Computed values

Ba2CuO2Te in P4/mmm, neutral O vacancy, 24-atom cell / PBE (remark: doubtful) / near-Fermi-level density of states (DOS, window half-width ≈ 0.4 eV): 0.283 states/eV per atom
monoclinic CoPd2RuSi8 in P2/m, neutral cobalt antisite on the palladium site (site 1 of 2), cell size N_atoms = 24 / r2SCAN / near-Fermi-level density of states (DOS, window half-width ≈ 0.4 eV): 0.308 states/eV per atom